Calculated properties

crystal	case	theory	remark	electron barrier [eV]	hole barrier [eV]
H as an interstitial at the interface of Ti5Si3(10-11) on Si(001)	1.69×10¹⁴ per cm²	DFT-HSE06	an idealized interface; the same calculation in r2SCAN failed its lab check	0.17	0.98
Lu3Si5 on ZnSe(001)	-	r²SCAN with HSE06 band edges	this method failed a lab check: a barrier's change between two contacts on one III–V crystal; this method failed a lab check: a barrier's change between two nitrides or other such compounds on Si or Ge	0.96	1.33
P4/mmm MnAl(001) on I-42m Cu2HgGeS4(001)	-	r²SCAN+rVV10 with HSE06 band edges	this method failed a lab check: a barrier's change between two metals on one substrate	0.52	0.57
NbO on In2AsP(001)	-	r²SCAN with HSE06 band edges	this method failed its lab check	-0.17	0.92